| Crystal | Case | Method | Remark | net number of unpaired spins at a separation of 0.35 Å |
|---|---|---|---|---|
| single gas-phase pair of neutral Se and Te atoms | lowest-lying state found, unrestricted orbitals | scalar-relativistic CCSD(T) | unlike r2SCAN's | 2 |
| single gas-phase pair of neutral Nb and Au atoms | lowest-lying state found, unrestricted orbitals | scalar-relativistic LDA | unlike r2SCAN's | 0.00 |